DFT results

1. regular hafnium-oxygen bond near the interface of amorphous HfO2 on amorphous SiO2, 2.1 Å into the amorphous HfO2 from interface 1, total charge 0, reaction: Hf-O + H2 → Hf-H + H-O: r2SCAN meta-GGA (remark: one path at one site in one model; not checked against measurements) activation energy of the forward reaction 1.93 eV, back-reaction barrier, Eb,rev 0.28 eV, energy difference between final and initial states, E_f − Ei 1.65 eV
2. non-defect O atom near the interface of a-InGaZn4O7 with an a-HfO2 overlayer, 0.8 Å into the amorphous HfO2 from interface 2, total charge +1, reaction: O-H → H on another O, sought towards the channel's middle: HISS (remark: one path at one site in one model; an end point may not be fully relaxed; may include a change elsewhere in the stack; not checked against measurements) activation energy of the forward reaction 0.19 eV, back-reaction barrier, Eb,rev 0.23 eV, energy difference between final and initial states, E_f − Ei -0.04 eV
3. non-defect O atom near the interface of a-In3GaZn2O8 with an a-HfO2 overlayer, 0.1 Å into the amorphous HfO2 from interface 2, total charge +1, reaction: O-H → H on another O, sought towards the channel's middle: HSE06 hybrid DFT (remark: one path at one site in one model; an end point may not be fully relaxed; may include a change elsewhere in the stack; not checked against measurements) activation energy of the forward reaction 0.30 eV, back-reaction barrier, Eb,rev 0.85 eV, energy difference between final and initial states, E_f − Ei -0.55 eV
4. Ga dangling bond with two As and one O back-bond near the Al2O3/cation-terminated In0.5Ga0.5As(001) interface, 0.5 Å into the In0.5Ga0.5As from interface 2, the lower cation-terminated (001) face of In0.5Ga0.5As against Al2O3, total charge 0, reaction: Ga-H + H2O → Ga-OH + H2: HISS (remark: one path at one site in one model; an end point may not be fully relaxed; more than one step, with one saddle converged; not checked against measurements) activation energy of the forward reaction 0.90 eV
5. near-interface dangling-bond defect on a Si atom bonded to three O atoms, in SiO2 on the polar (0001)/(000-1) surfaces of 4H-SiC, 4.6 Å into the amorphous SiO2 from interface 1, the Si face, (0001), of 4H-SiC against SiO2, total charge 0, reaction: Si• + H2 → Si-H + H: r2SCAN meta-GGA (remark: one path at one site in one model; the same calculation in HSE06 missed its lab check) activation energy of the forward reaction 0.45 eV, back-reaction barrier, Eb,rev 0.09 eV, energy difference between final and initial states, E_f − Ei 0.36 eV
6. a-HfO2/a-InGaZnO4 interface with a nearby oxygen vacancy, 5.6 Å into the amorphous HfO2 from interface 2, total charge +1, reaction: H in the O vacancy → the vacancy + H on a nearby anion: r2SCAN meta-GGA (remark: one path at one site in one model; may include a change elsewhere in the stack; not checked against measurements) activation energy of the forward reaction 2.34 eV
7. regular zinc-oxygen bond near the interface of amorphous HfO2 on amorphous InGa3Zn2O8, 0.3 Å into the amorphous HfO2 from interface 1, total charge 0, reaction: Zn-O + H2 → Zn-H + H-O: RPBE (remark: one path at one site in one model; the bonds that change differ from those named; not checked against measurements) activation energy of the forward reaction 0.05 eV
8. an O vacancy near the interface of Al2O3 on GaN(0001), 1.1 Å into the amorphous Al2O3 from interface 1, the Ga face, (0001), of GaN against Al2O3, total charge +1, reaction: H in the O vacancy → the vacancy + H on a nearby anion: r2SCAN meta-GGA (remark: one path at one site in one model; not checked against measurements) activation energy of the forward reaction 1.89 eV, back-reaction barrier, Eb,rev 0.62 eV, energy difference between final and initial states, E_f − Ei 1.26 eV
9. a-ZrO2/a-SiO2 interface with a nearby oxygen vacancy, 2.7 Å into the amorphous ZrO2 from interface 1, total charge +1, reaction: H in the O vacancy → the vacancy + H on a nearby anion: HISS (remark: one path at one site in one model; not checked against measurements) activation energy of the forward reaction 3.04 eV
10. regular O atom near the interface of HfO2/SiO2 on Si(001), 1.3 Å into the amorphous SiO2 from interface 1, the upper (001) face of Si against SiO2, total charge +1, reaction: H in a bond of the channel → H on the interface's O: HISS (remark: one path at one site in one model; the reactants have a lower arrangement; not checked against measurements) activation energy of the forward reaction 1.90 eV, energy difference between final and initial states, E_f − Ei 0.30 eV
11. near-interface O vacancy in Si4O5N2/Si(001), 0.3 Å into the amorphous Si4O5N2 from interface 1, total charge +1, reaction: Si-H-Si → Si-Si + H on a nearby anion: r2SCAN meta-GGA (remark: one path at one site in one model; an end point may not be fully relaxed; more than one step, with one saddle converged; the path dips below its start; not checked against measurements) activation energy of the forward reaction 1.68 eV
12. near-interface N dangling bond with mixed back bonds (two Si, one Ga) for Si3N4 on polar-oriented Al0.25Ga0.75N, 1.4 Å into the amorphous Si3N4 from interface 1, the metal face, (0001), of Al0.25Ga0.75N against Si3N4, total charge 0, reaction: N• + H2 → N-H + H: HSE06 hybrid DFT (remark: one path at one site in one model; the dangling bond's spin starts on another atom; an end point may not be fully relaxed; not checked against measurements) activation energy of the forward reaction 0.55 eV, back-reaction barrier, Eb,rev 0.54 eV, energy difference between final and initial states, E_f − Ei 0.02 eV
13. near-interface N dangling bond back-bonded to two Si for Si3N4 on polar GaN faces, 2.4 Å into the amorphous Si3N4 from interface 2, the N face, (000-1), of GaN against Si3N4, total charge 0, reaction: N-H + H′2 → N-H′ + HH′: HISS (remark: one path at one site in one model; an end point may not be fully relaxed; more than one step, with one saddle converged; the path dips below its start; not checked against measurements) activation energy of the forward reaction 1.22 eV
14. V_O near the a-SiO2/a-InGaZnO4 interface, model 2, 0.5 Å into the amorphous InGaZnO4 from interface 1, total charge +1, reaction: H in the O vacancy → the vacancy + H on a nearby anion: HSE06 hybrid DFT (remark: one path at one site in one model; not checked against measurements) activation energy of the forward reaction 2.17 eV, back-reaction barrier, Eb,rev 1.57 eV, energy difference between final and initial states, E_f − Ei 0.60 eV
15. an O vacancy near the interface of amorphous Al2O3 on amorphous InGa3Zn2O8, 2.6 Å into the amorphous InGa3Zn2O8 from interface 1, total charge +2, reaction: H in the O vacancy + H on a nearby anion → the vacancy + H2: HSE06 hybrid DFT (remark: one path at one site in one model; may include a change elsewhere in the stack; not checked against measurements) activation energy of the forward reaction 0.85 eV, back-reaction barrier, Eb,rev 0.15 eV, energy difference between final and initial states, E_f − Ei 0.69 eV
16. Si dangling bond (backed by three O) near the interface of SiO2 on Si(001) under 1.5% biaxial tension, 3.6 Å into the amorphous SiO2 from interface 2, total charge 0, reaction: Si• + H2 → Si-H + H: HSE06 hybrid DFT (remark: one path at one site in one model; this method missed its lab check) activation energy of the forward reaction 0.47 eV, back-reaction barrier, Eb,rev 0.15 eV, energy difference between final and initial states, E_f − Ei 0.32 eV
17. a regular Si-O bond near the interface of SiO2 on Si0.75Ge0.25(001) strained to Si, 0.8 Å into the amorphous SiO2 from interface 1, total charge 0, reaction: Si-O + H2 → Si-H + H-O: HISS (remark: one path at one site in one model; not checked against measurements) activation energy of the forward reaction 3.15 eV, back-reaction barrier, Eb,rev 0.79 eV, energy difference between final and initial states, E_f − Ei 2.35 eV
18. non-defect O atom near the interface of a-In3GaZn2O8 with an a-Al2O3 overlayer, 2.8 Å into the amorphous In3GaZn2O8 from interface 2, total charge +1, reaction: O-H → H on another O, sought towards the channel's middle: r2SCAN meta-GGA (remark: one path at one site in one model; not checked against measurements) activation energy of the forward reaction 0.09 eV, back-reaction barrier, Eb,rev 0.17 eV, energy difference between final and initial states, E_f − Ei -0.09 eV
19. a-HfO2/a-Al2O3 interface with a nearby oxygen vacancy, 1.9 Å into the amorphous HfO2 from interface 1, total charge 0, reaction: the O vacancy + H2 → 2 H on its cations: r²SCAN+rVV10 (remark: one path at one site in one model; not checked against measurements) activation energy of the forward reaction 0.11 eV, back-reaction barrier, Eb,rev 1.39 eV, energy difference between final and initial states, E_f − Ei -1.28 eV
20. threefold-coordinated As atom (two Ga neighbors, one Al neighbor, one dangling bond) near the Al2O3/As-terminated GaAs(001) interface, 1.0 Å into the GaAs from interface 2, the lower As-terminated (001) face of GaAs against Al2O3, total charge 0, reaction: among the atoms of As• + HF, a step that breaks As-H and Al-F and forms As-H and Al-F: RPBE (remark: one path at one site in one model; a more direct path may be much lower; an end point may not be fully relaxed; more than one step, with one saddle converged; not checked against measurements) activation energy of the forward reaction 1.89 eV, back-reaction barrier, Eb,rev 0.87 eV
21. a Si dangling bond (backed by three Si) near the interface of Si2N2O on Si(001), 1.0 Å into the Si from interface 2, total charge +1, reaction: Si-H + H on an anion → bare Si + H2: HSE06 hybrid DFT (remark: one path at one site in one model; the H2 is bound to the site; this method missed its lab check) activation energy of the forward reaction 0.80 eV, back-reaction barrier, Eb,rev 0.17 eV, energy difference between final and initial states, E_f − Ei 0.62 eV
22. threefold-coordinated Si atom with one dangling bond and three Si neighbours, near the interface between Al2O3 and Si(001), 0.9 Å into the Si from interface 1, the upper (001) face of Si against Al2O3, total charge 0, reaction: Si-H → bare Si + H in a nearby bond: RPBE (remark: one path at one site in one model; the same calculation in HSE06 missed its lab check) activation energy of the forward reaction 1.73 eV
23. an O vacancy near the interface of amorphous Al2O3 on amorphous InGaZnO4, 0.4 Å into the amorphous Al2O3 from interface 2, total charge 0, reaction: the O vacancy + H2 → 2 H on its cations: r2SCAN meta-GGA (remark: one path at one site in one model; the H2 is bound to the site; the start is hardly a minimum; not checked against measurements) activation energy of the forward reaction 0.01 eV, energy difference between final and initial states, E_f − Ei -0.99 eV
24. a-Al2O3/a-InGaZn4O7 interface with a nearby oxygen vacancy, 6.4 Å into the amorphous InGaZn4O7 from interface 1, total charge +1, reaction: H in the O vacancy → the vacancy + H on a nearby anion: r2SCAN meta-GGA (remark: one path at one site in one model; not checked against measurements) activation energy of the forward reaction 0.96 eV
25. V_O defect in the interface region of Al2O3 on Al0.25Ga0.75N(0001), 1.1 Å into the amorphous Al2O3 from interface 2, the N face, (000-1), of Al0.25Ga0.75N against Al2O3, total charge +1, reaction: H in the O vacancy → the vacancy + H on a nearby anion: HSE06 hybrid DFT (remark: one path at one site in one model; not checked against measurements) activation energy of the forward reaction 2.16 eV
26. V_O near the interface of an amorphous Al2O3 layer on bixbyite In2O3(001), 1.9 Å into the amorphous Al2O3 from interface 1, total charge +2, reaction: H in the O vacancy + H on a nearby anion → the vacancy + H2: HSE06 hybrid DFT (remark: one path at one site in one model; not checked against measurements) activation energy of the forward reaction 1.62 eV, back-reaction barrier, Eb,rev 0.62 eV, energy difference between final and initial states, E_f − Ei 0.99 eV
27. a-HfO2/a-In2O3 interface with a nearby oxygen vacancy, 1.0 Å into the amorphous HfO2 from interface 1, total charge 0, reaction: the O vacancy + H2 → 2 H on its cations: r²SCAN+rVV10 (remark: one path at one site in one model; an end point may not be fully relaxed; may include a change elsewhere in the stack; more than one step, with one saddle converged; not checked against measurements) activation energy of the forward reaction 0.17 eV
28. a regular Si-O bond near the interface of amorphous La2O3 on amorphous SiO2, 2.7 Å into the amorphous SiO2 from interface 1, total charge 0, reaction: Si-O + a free H atom → Si• + H-O: RPBE (remark: one path at one site in one model; an end point may not be fully relaxed; may include a change elsewhere in the stack; more than one step, with one saddle converged; the path dips below its start; no saddle lies above both ends; not checked against measurements) activation energy of the forward reaction 0.00 eV
29. O vacancy near the interface of SiO2 deposited on the polar faces of Al0.25Ga0.75N, 1.0 Å into the amorphous SiO2 from interface 1, the metal face, (0001), of Al0.25Ga0.75N against SiO2, total charge 0, reaction: the O vacancy + H2 → 2 H on its cations: r2SCAN meta-GGA (remark: one path at one site in one model; the reactants have a lower arrangement; not checked against measurements) activation energy of the forward reaction 0.41 eV, energy difference between final and initial states, E_f − Ei -0.92 eV
30. Si DB (back bonds: 2 Ge, 1 Si) near the HfO2/SiO2/Si0.75Ge0.25(001) interface (Si0.75Ge0.25 pseudomorphic to Si), 0.6 Å into the Si0.75Ge0.25 from interface 4, the lower (001) face of Si0.75Ge0.25 against SiO2, total charge +1, reaction: Si-H + H in a bond of the channel → bare Si + H2: HISS (remark: one path at one site in one model; an end point may not be fully relaxed; the same calculation in HSE06 missed its lab check) activation energy of the forward reaction 0.88 eV
31. O monovacancy close to the am-Al2O3/beta-Ga2O3(-201) heterointerface, 1.1 Å into the β-Ga2O3 from interface 1, total charge 0, reaction: the O vacancy + H2 → 2 H on its cations: HISS (remark: one path at one site in one model; not checked against measurements) activation energy of the forward reaction 0.23 eV, back-reaction barrier, Eb,rev 1.43 eV, energy difference between final and initial states, E_f − Ei -1.20 eV
32. regular Al-Sn bond near the interface of amorphous Al2O3 on SnO(001), 0.7 Å into the SnO from interface 1, total charge 0, reaction: Al-Sn + H2O → Al-OH + H-Sn: RPBE (remark: one path at one site in one model; an end point may not be fully relaxed; the reactants have a lower arrangement; not checked against measurements) activation energy of the forward reaction 2.58 eV, energy difference between final and initial states, E_f − Ei 0.94 eV